compound	space group	functional	result	measured
Mn2Cu5GeAs2	I4/mmm	r2SCAN+rVV10	volume 13.7 Å3/atom	-
PbCl2	P-6, hexagonal	r2SCAN+rVV10	mass per unit volume 5.86 g cm⁻³; cohesive energy Ec 3.31 eV/atom	PbCl2 (Pnma): cohesive energy 2.7 eV per atom; PbCl2 (cotunnite, Pnma): density 5.8 g/cm³ (298 K)